crystal  case  functional  remark  C 1s core ionization energy (relative to the vacuum level of the surface with no adsorbate, calibrated using one experimental peak) [eV]
hydroxylated monoclinic HfO₂(1̄11) surface (2.3 terminal OH/nm², 2.3 bridging OH/nm²)  C atom (bonded to 2 H, N and C; one of 2 alike) of intact adsorbed SiH3(NEt2), coverage 0.76 per nm²  r2SCAN ΔSCF on r2SCAN+rVV10 geometries  its lab check passed, but had no case like this  289.80
α-cristobalite SiO2(101) with 4.9 Cl per nm²  C atom (in CH3; bonded to 3 H, and to Si of the surface) of reacted GaMe3 (split into C2H6ClGa (with Cl from the slab, with no bond to the surface) and CH3 (on Si)), coverage 0.61 per nm²  HSE06 ΔSCF on r2SCAN+rVV10 geometries  its lab check passed, but had no case like this; other products may be lower  289.67